First-principles data

| crystal | symmetry | functional | formation energy [eV/atom] | measured |
|---|---|---|---|---|
| tetragonal Cu3P (cuprous phosphide) | I-4, no. 82 | r²SCAN+rVV10 | -0.04 | Cu3P (P63cm): formation enthalpy -36.2 kcal/mol (298 K) |
| monoclinic Cu3Mn2SbO6 | C2/m, no. 12 | r²SCAN+U | -1.42 | - |